Computed values

Task: estimate the EAM (force field) result for β1-Cu3Al in Fm-3m (-0.75% biaxial strain in the (110) plane).
Answer: strain energy 1.560 meV/atom and direction-averaged in-plane stress σip (positive for tension) -3.083 GPa

Task: estimate the PET-MAD-S 1.6+D3(BJ) (machine-learned potential) result for Zr2SnSSe5 in Cm (+0.8% biaxial strain in the (001) plane).
Answer: strain energy 0.733 meV/atom and direction-averaged in-plane stress σip (positive for tension) 0.611 GPa